PET-OMAD-S (machine-learned potential) predicts that BaSrCu2P2 in P-3m1 has a bulk modulus of 64 GPa.
GGA-PBEsol gives RuC2 in Immm, orthorhombic a bulk modulus of 297 GPa.
PET-OMat-S (machine-learned potential) gives Rb2CaMgSb2 in P-4m2 a bulk modulus of 19 GPa.
SevenNet-0 (machine-learned potential) predicts that RbCs2TeF in P4/mmm, tetragonal has a bulk modulus of 15 GPa.
HSE06 predicts that SrMgCu2 in R-3m, rhombohedral has a bulk modulus of 37 GPa.
PET-MAD-S 1.6 (machine-learned potential) gives MgScHf2N in P4/mmm, tetragonal a bulk modulus of 113 GPa.
GGA-PBEsol predicts that CdPbBr6 in R-3, rhombohedral has a bulk modulus of 20 GPa.
r²SCAN predicts that Ca2AuAs in Fm-3m, cubic has a bulk modulus of 56 GPa.
GGA-PBEsol predicts that Ti3CoPt2Ge3 in R32, rhombohedral has a bulk modulus of 186 GPa.
PET-MAD-S 1.6 (machine-learned potential) gives SrHfIrAl in F-43m, cubic a bulk modulus of 117 GPa.
rVV10 predicts that TeAsCl in P3m1 has a bulk modulus of 35 GPa.
GGA-PBEsol gives MgGaAlSeSTe2 in P1 a bulk modulus of 32 GPa.
SevenNet-0 (machine-learned potential) predicts that Zr4Ag3In in P4/mmm has a bulk modulus of 106 GPa.
PBEsol+D3 gives LiNaSO4 in I-4, tetragonal a bulk modulus of 39 GPa.
PET-OMat-S (machine-learned potential) predicts that Ba2HfFeO6 in Fm-3m has a bulk modulus of 115 GPa.
rVV10 gives PtZr2S3Se3 in P3m1, trigonal a bulk modulus of 41 GPa.